First-principles data

LiPH2S2 (space group C2/m)
functional: HSE
calculated smallest valence-to-conduction band separation at the same k-point: 3.62 eV

SnMg2GeP4 (space group I-4)
functional: HSE
calculated smallest valence-to-conduction band separation at the same k-point: 2.27 eV
calculated band gap including spin-orbit coupling: 2.25 eV
density: 3.22 g cm⁻³
energy relative to competing phases: 6 meV per atom

tantalum germanide Ta3Ge (space group P4_2/n)
functional: r2SCAN+rVV10
volume: 17.1 Å^3/atom

vanadium silicide V5Si3 (space group I4/mcm), (411) surface
functional: r²SCAN
surface energy σ: 2.63 J/m^2

Sc3BC3 (110) (space group P4/mmm)
functional: r²SCAN
surface energy σ: 1.26 J/m^2

Mo2ThGe2C (102) (space group P4/mmm)
functional: r2SCAN+rVV10
surface energy σ: 1.92 J/m^2

ZnHgGe2As4 (space group I-4)
functional: HSE
calculated Eg: 0.37 eV

hafnium tin oxide HfSnO4 (space group P2/c)
functional: HSE
E_form: -2.63 eV/atom

Sr3Ga8SnSe16O48 (space group P1)
functional: HSE
calculated Eg: 5.10 eV

CaAl2Si2-type Mg2BaAs2
functional: an optimally tuned hybrid with spin-orbit coupling
calculated Eg: 1.84 eV

hafnium germanide Hf2Ge (space group I4/mcm)
functional: RPBE
E_ads(O) from RPBE: -2.848 eV

ordered Sr0.25Ca0.75Si (001) (space group Pmm2)
functional: r²SCAN
surface energy σ: 0.47 J/m^2

Mg-Ti-Co compound MgTi4Co5 (space group P4/mmm)
functional: r2SCAN+rVV10
surface energy for the energetically favored orientation and termination: 0.80 J/m^2
work function Φ for the most stable facet and termination: 3.57 eV

CdI2-type HfTe2
functional: r2SCAN+D4
magnetic moment per atom: 0.00 μB/atom

yttrium hafnium nitride YHf3N4 (space group Cmmm)
functional: r²SCAN
volume: 12.2 Å^3/atom

aluminum tin oxide Al2SnO5 (space group Cmcm), interstitial cobalt (Co_i)
functional: the study of a defect (r2SCAN, against HSE06's band edges)
energy of formation of the defect with the Fermi energy at the gap centre, in the growth limit that favours it: 0.68 eV
formation energy of the interstitial with the Fermi level at midgap, referenced to the pure element: 0.68 eV

hafnium tantalum nitride HfTa2N (space group P4/nmm), (210) surface
functional: GGA-PBEsol
surface energy σ: 2.58 J/m^2

thorium rhodium boride ThRh4B4 (space group P4_2/nmc)
functional: GGA-PBEsol
magnetic moment per atom: 0.00 μB/atom

Ba-Ag compound BaAg5 (space group P6/mmm)
functional: GGA-PBEsol
E_form: -0.16 eV/atom

tungsten oxide WO3 (space group P4/nmm), neutral oxygen vacancy defect (Vac_O)
functional: r²SCAN
M_tot(with vacancy) − M_tot(pristine): 0.00 μ_B

Ir16ZnSi15 (space group Cm)
functional: r²SCAN
E_form: -0.69 eV/atom

realgar (As4S4), interstitial fluorine (F_i)
functional: r2SCAN+rVV10, against HSE06's band edges
donor ionization energy ΔED from the conduction band edge: 1.40 eV
acceptor ionization energy ΔEA from the valence band edge: 0.89 eV
min(ET − EV, EC − ET) for the deepest defect level: 0.89 eV

Y-Zn-Al compound YZnAl (space group P6_3/mmc)
functional: r²SCAN
magnetic moment per atom: 0.00 μB/atom

beta-Cu2V2O7 (space group C2/c)
functional: r2SCAN+U+rVV10
modulus of rigidity: 29 GPa
modulus of elasticity: 77 GPa